Computed values

PBEsol on HSE06 geometries predicts that an Y vacancy neighboring Hf substituting for Y (V_Y–Hf_Y) in bixbyite yttria (charge -1, spin 1/2, on the Y site with 6 O at a mean 2.28 Å and the Y site with 6 O at a mean 2.28 Å, about C1 symmetry, nucleus: Y with 6 O at 2.23 to 2.32 Å, 2.3 Å from the atom with the most spin) (remark: this charge is never the stable one; the isotropic part lacks core polarization) has an isotropic part of the ⁸⁹Y hyperfine tensor of 5.42 MHz and an anisotropic ⁸⁹Y hyperfine parameter b (A∥ = a + 2b) of -0.43 MHz.